* a-SiO2 with 4.1 surface OH sites per nm², band of the N-C stretch of CH2 bonded to C and N (mixed with the C-C stretch of CH3 bonded to C; 2 modes per cell) at the reacting site after the step O-H* + Hf(NEtMe)4 → O-Hf(NEtMe)3* + HNEtMe, A_cell = 1.5 nm²: r²SCAN+rVV10 (remark: such values missed their lab check in r2SCAN+rVV10; one small patch, and a learned potential made the glass; the product may have lower forms) mean harmonic wavenumber weighted by IR intensity 884 cm-1, harmonic wavenumber with deuterium substituted for hydrogen 737 cm-1